First-principles data

- K6Hg3O (C2/m), at 3 GPa: DFT (PBEsol) lowest Γ-point phonon frequency excluding acoustic modes (imaginary reported as negative) 13.51 cm-1
- PtRh₃ (I4/mmm): DFT (PBEsol) average volume per atom 14 Å^3/atom
- Ga₂Pb₆Ca₃Sr (R3m): DFT-LDA (remark: doubtful) mean density of states in a window of roughly ±0.4 eV centred on EF 0.505 states/eV per atom
- Al₃Pt (Pm3̄m): TPSS enthalpy of formation -0.5 eV per atom
- GaAl₂InP₂Sb₂ (Pm): r2SCAN+D3(BJ)+SOC electron effective mass m* 0.18 m_e
- Na₂KP (Fm3̄m): DFT-LDA C44 20.90 GPa, Poisson's ratio (Voigt–Reuss–Hill average) 0.243, longitudinal sound velocity vl (polycrystalline) 4.878 km s⁻¹, polycrystalline transverse sound velocity 2.843 km s⁻¹, ΘD (elastic) 336.9 K
- LiNaRbAs (R3m): DFT (PBEsol) C44 4.37 GPa, Poisson's ratio (Voigt–Reuss–Hill average) 0.255, longitudinal sound velocity vl (polycrystalline) 3.251 km s⁻¹, polycrystalline transverse sound velocity 1.864 km s⁻¹, ΘD (elastic) 198.9 K
- K₂RbH₂F (I4/mmm): PET-MAD-S 1.6 (machine-learned potential) average volume per atom 22 Å^3/atom
- Al₃CuNiCo (P3m1), biaxial ε∥ = +0.8%, (112̄0) plane: DFT (r2SCAN) out-of-plane strain ε⊥ for the (112̄0) orientation -0.497 %
- Ru₂WNbTa₂ (Cmmm), pressurized to 20 GPa: HSEsol average volume per atom 15 Å^3/atom
- Ba₄SbICl₄ (Cm), under uniaxial strain of +0.5% in the [010] direction: TPSSh theoretical minimum vertical band gap 2.329 eV
- AlIn2Te2S2 (Cm): DFT (r2SCAN) mean bond length between the Al site and its 3 nearest neighbours 2.509 Å